α-cristobalite SiO2(101) with 4.9 single silanols per nm², Cl atom (in C3H9ClSbSeSi; bonded to Sb) of the adsorbed product of the step O-SbCl2* + Se(SiMe3)2 → O-SbCl(Se(SiMe3))* + SiMe3Cl (earlier: SbCl3 binds at O-H and loses Cl as HCl), coverage 0.61 per nm² by r²SCAN on r²SCAN+rVV10 geometries (remark: the product may have lower forms) -> Bader charge of Cl (ground state) -0.61 e
corundum (alumina), yttrium substituting for aluminum next to yttrium substituting for aluminum (YAl–YAl), most favourable atomic arrangement for each defect charge by HSE06 (remark: the supercell may bias an open shell's anisotropy; not checked against measurements) -> change in formation energy at a hydrostatic volume change of -1.5% (charge +1, Fermi level at the valence band top) 614 meV, change in formation energy at a hydrostatic volume change of +1.5% (charge +1, Fermi level at the valence band top) -606 meV, change in formation energy at -2% biaxial strain in the (001) plane (charge +1, Fermi level at the valence band top) 1781 meV, change in formation energy at +2% biaxial strain in the (001) plane (charge +1, Fermi level at the valence band top) -1503 meV, change in formation energy at -1% strain under uniaxial stress along [100] in the most favourable orientation (charge +1, Fermi level at the valence band top) 283 meV, change in formation energy at +1% strain under uniaxial stress along [100] in the most favourable orientation (charge +1, Fermi level at the valence band top) -304 meV
an SnS-type monolayer of SnGeSe2 (Ge and Se above, Sn and Se below), uniform polarization reversal at fixed lattice by HSE06 on r²SCAN+rVV10 geometries (remark: not checked against measurements; not at this method's own saddle) -> switching barrier 275.40 meV per 4-atom cell
amorphous In-Zn oxide (In:Zn = 5:1), O atom (bonded to 3 In and 1 Zn; 3.70 Å from the defect) at an O vacancy (charge +2; the missing O was bonded to 2 In and 1 Zn; nearest metals Zn at 2.1 Å, In at 2.5 Å, In at 2.5 Å, Zn at 2.6 Å and In at 3.4 Å) by r²SCAN (remark: such values missed their lab check; a learned potential made the glass) -> quadrupole coupling C_Q of ¹⁷O 2.78 MHz, field-gradient asymmetry η 0.27
gas-phase dissociative electron attachment e⁻ + SbH2(OSiMe3) → SbH2 + OSiMe3⁻ by B2GP-PLYP-D3(BJ)//ωB97X-D3(BJ) (remark: not checked against measurements) -> thermochemical threshold energy at 0 K 0.54 eV
reaction AlH(Me-amd)* → Al(Me-amd)* + H* on Al-terminated Ni2Al3(10-11), Me-amd: N,N'-dimethylacetamidinate by optB88-vdW//rev-vdW-DF2 (remark: the same calculation in rev-vdW-DF2 missed its lab check) -> activation barrier from the adsorbed reactant 1.10 eV
R3m InGaZnO4 with Ti substituted for 4% of the In atoms (4.9×10²⁰ cm⁻³), host crystal with unmixed Ga and Zn layers at its undoped r2SCAN lattice constants, regularly spaced neutral dopants, without spin-orbit effects by TASK on r²SCAN geometries (remark: not checked against measurements; dopant states pin the Fermi level, so the carrier count is an estimate) -> shift of the valence band edge on doping (aligned at the host's cores) 0.000 eV, spectral weight kept by the valence band edge 99 %, share of the valence band edge on Ti 0.0 %, shift of the conduction band edge on doping (aligned at the host's cores) 0.003 eV, spectral weight kept by the conduction band edge 99 %, share of the conduction band edge on Ti 0.7 %
4H-SiC [P63mc], B on Si's site next to Cl on C's site, 4H polytype, charge -1, spin 1/2, on the hexagonal site of C and the quasi-cubic site of Si, about C1 symmetry, nucleus: Si with 4 C at 1.88 to 1.90 Å, 2.67 Å from the atom with the most spin by PBEsol on HSE06 geometries -> net spin on the atom (in its Voronoi cell) 0.054 electrons
reaction Ir(EtCp)(chd)* → Ir(chd)* + (EtCp)* on Ir(211) precovered with 7.7 O per nm², 1.82 nm² cell, chd: 1,3-cyclohexadiene by harmonic transition-state theory on r²SCAN+rVV10//rev-vdW-DF2 (remark: the same calculation in rev-vdW-DF2 missed its lab check on clean surfaces' barriers; an adsorbate's ring lies on the surface, and has nearly left its metal; the barrier may be too high, as the path starts above the reactants' lowest state; may be too fast, as any rise to the separated fragments isn't counted) -> log10 of the forward rate constant in s⁻¹ (200 °C) 4.9, log10 of the forward rate constant in s⁻¹ (300 °C) 6.5, log10 of the forward rate constant in s⁻¹ (400 °C) 7.6
gas-phase dissociative ionization e⁻ + Co(acac)(CO) → Co(acac) + CO⁺ + 2 e⁻, acac: acetylacetonato by ωB97M-V//ωB97X-D3(BJ) (remark: not checked against measurements) -> thermochemical threshold energy at 0 K 15.83 eV
Σ5 (210)[001] symmetric tilt GB in CsCl-type RuAl with Ti on Al sites, areal solute density 0.84 atoms/nm² by RPBE (remark: not checked against measurements; the solute's site lies off the boundary plane) -> segregation energy from the same sort of site in bulk RuAl (negative if bound) (most stable site) -0.01 eV
HfO2 on (001)-oriented Si, O atom (bonded to 1 H at 0.96 Å and 2 Hf at 2.13 to 2.18 Å; bonded to the added H; 2.3 Å into the amorphous HfO2 from the interface) at an O vacancy with added H (charge +1; 1.7 Å into the amorphous HfO2 from the interface) in a stack by HSE06 ΔSCF (remark: atoms' shifts narrowly missed their lab check; one small model of the interface; atoms move off their sites; the passivant doesn't stay bonded at the defect) -> core-level O 1s binding-energy shift (relative to the same atom without the defect) 2.46 eV
gaseous InH2(tBu), name: (tert-butyl)dihydridoindium by binary-encounter-Bethe (BEB) theory on Hartree-Fock orbitals with an ωB97M-V threshold (remark: this method missed its lab check) -> peak total electron-impact ionization cross section 15.7 Å²
hydroxylated hexagonal La2O3(0001) surface at a coverage of 10.0 OH nm⁻², O atom (bonded to C, and to La of the surface; accepting an H bond from O) of intact adsorbed HCOOH, 0.83 nm⁻² coverage by r²SCAN ΔSCF on r²SCAN+rVV10 geometries (remark: not checked against measurements; one of several forms of this termination; the surface is metastable, as it has a lower form; at best metastable, as a reacted form is lower; a bond of the surface opens; a little less sure, as it converged slowly) -> core-level O 1s binding-energy shift (relative to O bonded to C in gaseous HCOOH) -4.42 eV, final-state (screening) part of the O 1s shift (relative to O bonded to C in gaseous HCOOH) -2.05 eV
(10-10)-cut slab of B4 (wurtzite, P63mc) AlN with 6 cationic layers and vacuum on both sides, bare 3×2 supercell of 92 Å² with 1 In substituting for Al, dopants at mid-film by r²SCAN+rVV10 (remark: not checked against measurements) -> solution energy (taking up wurtzite InN and giving off wurtzite AlN) 0.617 eV per In, magnitude of the change on doping in the vacuum-level step 0.04 eV
pristine aluminum (111) substrate, surface Al atom (bonded to 9 Al, and to Al of the adsorbate; level with the adsorbate-free surface's top heavy atom; one of 2 alike) beside the adsorbed product of the step AlHMe2 → AlMe2* + H*, 0.91 nm⁻² coverage by RPBE ΔSCF on r²SCAN+rVV10 geometries (remark: its lab check passed, but had no case like this; the product may have lower forms) -> core-level Al 2p3/2 binding energy (from the Fermi level, calibrated to one measured line) 72.51 eV, core-level Al 2p3/2 binding-energy shift (relative to the substrate's own line) -0.13 eV
pristine (110) facet of Cu, ordered monolayer of the thiol C18H38S (R-SH → RS* + ½ H2, R = octadecyl), 5.58 molecules/nm², 1 per cell by rev-vdW-DF2 (remark: this kind of calculation missed its lab check; without the metal adatoms that real thiolates bind; such tilts were far too large) -> tilt of the tails from the surface normal 22 degrees
HZO [Pc], tungsten substituting for hafnium next to fluorine substituting for oxygen (WHf–FO), polar orthorhombic phase, Hf and Zr in alternate (001) planes, charge +1, spin 1, on the O site with 2 Hf and 1 Zr at a mean 2.11 Å, about C1 symmetry, nucleus: O with 1 W at 2.07 Å, 2 Zr at 2.14 to 2.26 Å and 1 Hf at 2.24 Å, 2.07 Å from the atom with the most spin by DD-PBE0 on HSE06 geometries -> isotropic ¹⁷O hyperfine coupling a 0.10 MHz, axial ¹⁷O hyperfine coupling b (A∥ = a + 2b) 2.80 MHz, quadrupole coupling eQVzz/h of ¹⁷O -2.53 MHz, net spin on the atom (in its Voronoi cell) 0.065 electrons
a-InGaZnO (In:Ga:Zn = 1:4:1), O atom (bonded to 1 Ga and 2 Zn; 3.30 Å from the defect) at an O vacancy holding one H (charge +1; as H on metal; the missing O was bonded to 3 Ga and 1 Zn; nearest metals Ga at 1.8 Å, Ga at 2.0 Å, Ga at 2.4 Å, Zn at 2.6 Å and Ga at 3.6 Å) by r²SCAN (remark: not checked against measurements; a learned potential made the glass; without the cell's charged background, about 0.2 eV higher per unit of positive charge; with the core hole its sign may differ) -> initial-state O 1s binding-energy shift (relative to its element's mean in the defect-free film) -0.81 eV, initial-state O 1s binding-energy shift (relative to the same atom without the defect) 0.03 eV
zircon (ZrSiO4), phosphorus substituting for silicon next to phosphorus substituting for silicon (PSi–PSi), charge +1, spin 1/2, about Cs symmetry, nucleus: P with 4 O at 1.53 to 1.55 Å, part of the defect, 3.02 Å from the atom with the most spin by HSE06 (remark: this charge is never the stable one; the isotropic part lacks core polarization) -> principal ³¹P hyperfine value (smallest in size) -0.33 MHz, principal ³¹P hyperfine value (middle in size) -0.45 MHz, principal ³¹P hyperfine value (largest in size) 2.14 MHz
Sn substituting for Ir at the Σ3 (112)[1-10] symmetric tilt grain boundary in CsCl-type IrAl, one solute atom per 0.88 nm² by r²SCAN (remark: not checked against measurements) -> Rice-Wang change in the work of separation per solute atom (negative if embrittling) (solute at its most stable site on either fracture surface) -4.74 eV, change in the work of separation per area (solute at its most stable site on either fracture surface) -0.86 J/m², free-surface segregation energy from a substitutional site in bulk IrAl (negative if bound) (solute at its most stable site on either fracture surface) -6.35 eV
elementary step RhCl(CO)(ads) → RhCl(ads) + CO(ads) on MnP-structured RhSi(011) (cell axes b < a < c) terminated by Si, at Si precoverage of 15.2 nm⁻², lateral cell area: 1.58 nm² by r²SCAN+rVV10//rev-vdW-DF2 (remark: the same calculation in rev-vdW-DF2 missed its lab check on clean surfaces' barriers; an adsorbed state may be short-lived; the barrier may be too high, as the path starts above the reactants' lowest state) -> activation barrier from the adsorbed reactant 1.19 eV
the aqueous cleavage of the Si-Si bond of SiF3-SiH3 (a cluster model of silicon) by acid hydrolysis with H3O⁺, 3 further explicit waters, etchant at 1 mol/L, associative path by PBE0-D3(BJ)/SMD//B3LYP-D4 (remark: this method missed its lab check; probably too high, as the hydronium must stay beside the bond) -> Gibbs energy barrier at 25 °C (largest rise from the reactants or any minimum reached first) 167.7 kJ/mol, log10 of the Eyring rate per bond in s⁻¹ (25 °C, 1 mol/L of etchant) -16.6
HCOOH* → COOH* + H* on Ru(0001) precovered with 1.3 cod nm⁻², 1.59 nm² cell, cod: 1,5-cyclooctadiene by rev-vdW-DF2 (remark: not checked against measurements) -> reaction energy (each species adsorbed separately) -0.98 eV